DFT results

LDA run on ZrSnS4 (P2/m), sheet, 3 layers finished: E_vac − E_VBM = 6.73 eV
r²SCAN+D4 run on ordered Hg₀.₅Zn₀.₅S₀.₅Se₀.₅ (11-20) surface (#156), 8.1 Å thin film finished: E_vac − E_VBM = 5.89 eV
PBEsol run on diamond cubic Si (111) surface (#227), 9.5 Å layer with hydrogen surface passivation finished: E_vac − E_VBM = 4.80 eV
LDA run on MoSSe (#186), nanosheet, 1L (remark: doubtful) finished: E_vac − E_VBM = 5.36 eV